Calculated properties

formula; symmetry; case; method; remark; result
orthorhombic AuTe2Cl; Cmcm, #63; r2SCAN-relaxed structure, a < c < b; LAK + Boltzmann transport with a constant mean free path; "not checked against measurements; without dispersion, so weakly bound layers or chains may lie too far apart; its Fermi surface is small, so slight doping could change this greatly"; "relative resistivity change in a transverse magnetic field (orbital effect, averaged over three axes, B times mean free path of 100 T nm) 4.2 %; relative resistivity change in a transverse magnetic field (orbital effect, averaged over three axes, B times mean free path of 1000 T nm) 230 %; three-axis-averaged longitudinal orbital magnetoresistance at Bλ = 100 T·nm 2.2 %; three-axis-averaged longitudinal orbital magnetoresistance at Bλ = 1000 T·nm 42 %"
gas-phase dissociative electron attachment e⁻ + ScH(NHMe)2 → Sc(NHMe)2⁻ + H; -; -; ωB97M-V//ωB97X-D3(BJ); not checked against measurements; 0 K thermochemical threshold energy 2.60 eV
methylated amorphous SiO2 with 2.8 Si-CH3/nm² and 1.4 OH/nm² (model of SiOCH); -; "HfCl4 adsorbed on a full inhibitor layer of (dimethylamino)trimethylsilane (bound by SiMe3(NMe2) + H* → SiC3H9* + C2H7N; 0.7 per nm²), 1.45 nm² slab cell, gas phase at 10 Pa"; transition-state theory on optB88-vdW//r2SCAN+rVV10; "not checked against measurements; one patch of a glass that a learned potential made; the slab may have a lower form; with estimated vibrations"; lg θ_eq for molecular adsorption at 250 °C, with no reactions considered -7.5
HfO2(-111) (monoclinic, initially bare) after O → S substitution at 5.3 nm⁻²; -; 1.31 nm^2 surface supercell; rev-vdW-DF2//r2SCAN+rVV10; -; surface-modification-induced change in vacuum level relative to the electrostatic potential at the slab center 1.26 eV
a-InGaZnO4 (cooling rate 270 K/ps); -; "O atom (bonded to 1 In, 1 Ga and 2 Zn; to 1 In, 1 Ga and 1 Zn without the defect; 3.74 Å from the defect) at interstitial H (charge -1; as a hydroxyl; nearest metals Zn at 2.4 Å, Zn at 2.5 Å, Ga at 2.5 Å, Zn at 2.9 Å and Zn at 3.1 Å)"; DFT (r2SCAN); "such values missed their lab check; a learned potential made the glass; metals trap two of the electrons, and in HSE06 such forms are almost never as stable as charge +1"; "nuclear quadrupole coupling constant C_Q of ¹⁷O 1.82 MHz; quadrupolar asymmetry 0.77"
silicon; -; pair made of an interstitial C atom and substitutional C, charge 0, D2d symmetry, local vibrational mode: the highest of 3, mainly a stretch of C-C; DFT (r2SCAN); the ground state's spin is unsure; "modal KE fraction on the other defect C 0.50; fractional contribution of one of the defect's two carbon atoms to the kinetic energy of the mode 0.50; angular deviation from ⟨100⟩ of the motion of the other atom of the defect's carbon pair 0 deg"
gaseous GeMeCl3⁻; -; doublet, anion of: trichloro(methyl)germane; ωB97X-D3(BJ); -; "zero-point energy correction 1.078 eV; smallest harmonic wavenumber 56 cm-1; maximum harmonic wavenumber ν̃_max 3179 cm-1"
fragmentation of adsorbed Al(CH3)3F into Al(CH3)2F and CH3 adspecies on Al-terminated Al3Ti(110); -; -; RPBE//rev-vdW-DF2; this method puts whole depositions too far uphill; ΔE_rxn (species adsorbed separately) -0.20 eV
the reaction HCHO* → CH2* + O* on Al-terminated θ-CuAl2(001); -; -; RPBE//rev-vdW-DF2; not checked against measurements; ΔE_rxn (species adsorbed separately) -1.65 eV
hcp Ru; P63/mmc; r2SCAN structure; PBEsol + Boltzmann transport with a constant mean free path; the same calculation in r2SCAN missed its lab check; "apparent carrier density 1/(e·abs(⟨R_H⟩)) at 295 K 24.9 ×10²² cm⁻³; ratio of Hall mobility to mean free path (in nm) at 295 K 0.541 cm2/V·s"
cyclo[CCCHCHCHCHCHCH](ad) → CHCHCHCHCCCHCH(ad) on IrSi(011) (Si-terminated, axes b < a < c); -; -; RPBE//rev-vdW-DF2; -; E_TS − E_IS, with the adsorbed reactant as initial state 1.06 eV
gas-phase ion-pair formation e⁻ + Hf(CF3)(OMe)3 → Hf(OMe)3⁺ + CF3⁻ + e⁻; -; -; B2GP-PLYP-D3(BJ)//ωB97X-D3(BJ); not checked against measurements; 0 K thermochemical threshold energy 7.76 eV
polar orthorhombic Pca2₁ ZrO2 with an O vacancy at the 180° domain wall on (010); -; DW type: locally Pbca with tetragonal pattern inverted and no polar-layer offset, charge: +2, defect position in nonpolar parent cell: (0.25, 0.75, 0.25), site: 3-fold O, DW area per defect: 54 Å², DW motion: O through the cation plane; r2SCAN on r2SCAN+rVV10 geometries; "not checked against measurements; uncorrected for its images' field, which can attract the wall"; "migration barrier for the domain-wall step through the defect, easier direction 0.918 eV; E_b (wall step through the defect, harder direction) 1.018 eV; overall energy barrier for the domain wall to pass the defect, easier direction 1.081 eV; overall migration barrier of the domain wall past the defect in the harder direction 1.082 eV"
beta-Ga2O3; C2/m; interstitial Ga, charge +1, atom: Ga with 4 O at 1.79 to 1.93 Å, 2.7 Å from the defect; DFT (r2SCAN); -; "ground-state partial charge on gallium from Bader analysis 1.88 e; Ga Bader charge variation ΔQ with respect to the perfect lattice -0.03 e"
thermal (plasma-free) ALD of Rh on Rh(111), Rh(acac)(CO)2 + CH3CH2OH chemistry; -; doses: 10 Pa for 2 s then 100 Pa for 10 s, with 5 s purges, acac: acetylacetonate; a mean-field microkinetic model on optB88-vdW//rev-vdW-DF2 (worse than guessing on published processes); "this model missed its lab check; the model has no sink for the precursor's carbon, so any that stays limits growth; saturation is unsure, as dense layers rebuild the surface; no growth of Rh, with solid C favoured; that may be false, as this functional puts deposition too far uphill; not yet steady"; net Rh GPC at 100 °C 0.014 atoms/nm²
a-InGaZnO (In:Ga:Zn = 1:3:2); -; "H atom (neighbours Ga at 1.54 Å (which has 3 O); nearest O at 2.44 and 2.52 Å) at interstitial H (charge -1; as H on metal; nearest metals Ga at 1.5 Å, Zn at 2.5 Å, In at 2.5 Å, Ga at 3.0 Å and Zn at 3.4 Å)"; HSE06 on r2SCAN geometries; "such values missed their lab check, which had only other elements; a learned potential made the glass; usually not the lowest form at this charge"; "²H quadrupole coupling constant C_Q 0.082 MHz; quadrupolar asymmetry 0.13"